W$_5$Mo$_4$ (space group I4/mmm, no. 139)
functional: EAM (force field)
average volume per atom: 15.8 A^3/atom

Ag$_3$Cu (space group P-6m2, no. 187)
functional: HSE06
remark: doubtful: it includes the strain energy of another functional's geometry
heat of formation: 0.07 eV atom⁻¹

Ni$_3$Si$_4$(0 0 1) surface (space group C2/m, no. 12), slab thickness = 9.0 Å
functional: MS-PBEl
DOS near E$_F$ (about ±0.2 eV): 0.255 states/eV per atom

In3AlP3Sb (space group Cm)
functional: DD-RSH-CAM
calculated maximum gap around the Fermi energy: 1.030 eV
calculated occupied-unoccupied gap: 1.030 eV

Mg$_2$Sn$_2$PAs$_3$ (space group C2, no. 5), Bi atom occupying a Sn lattice site, 1 out of 8
functional: HSE06
calculated maximum gap around the Fermi energy: 0.538 eV
calculated occupied-unoccupied gap: 0.000 eV

YNbN2O (space group Pmc21)
functional: LAK
heat of formation: -2.16 eV atom⁻¹

PtAu$_3$ (space group P4/mmm, no. 123)
functional: WC
calculated VBM–CBM gap: 0.00 eV

Mg$_2$FeCu$_7$In$_2$ (space group Pm, no. 6), distant pair
functional: r2SCAN+rVV10
DOS near E$_F$ (about ±0.4 eV): 0.425 states/eV per atom
spin polarization near the Fermi level: -8.44 %
total spin moment per cell: 5.779 μB
largest local spin magnetic moment μ$_{spin}$: 2.956 μB